Computed values

NbC (Fm-3m), Cl trapped at a vacancy of Nb, Cl next to 5 Nb and 9 C, host C displaced off the lattice sites, including the vacancy's formation, Cl taken from Cl2 gas, removed Nb referred to the pure element; r²SCAN (remark: not checked against measurements; the defect's cell may have distorted, which slightly raises its energy); solution energy (without zero-point energy): 6.08 eV; solution energy (with zero-point energy): 6.12 eV